Simulation summary

Task: estimate the r2SCAN+rVV10 result for the reaction HBpin → B(pin)* + H* (HBpin = pinacolborane) on non-crystalline Al2O3 with 7.2 surface OH groups per square nanometer (1.11 nm² cell) (remark: one patch of a glass that a learned potential made; the product is barely a minimum; the slab has a lower form).
Answer: length of the new B-O bond in the product 1.40 Å and length of the new H-Al bond in the product 1.59 Å

Task: estimate the r2SCAN+rVV10 result for the reaction O-H* + BCl3 → O-BCl2* + HCl on amorphous SiO2 with 4.1 OH per nm² (1.45 nm² cell) (remark: one patch of a glass that a learned potential made; the slab has a lower form).
Answer: length of the new B-O bond in the product 1.35 Å